Computed values

At the r²SCAN+U level, Ca₆CoFe(SeO₃)₈ (space group I4̄) shows a cell volume per atom of 16 Å3/atom.
According to r2SCAN, Ca₃Al₂Ge₃O₁₂ garnet has a cell volume per atom of 11 Å3/atom.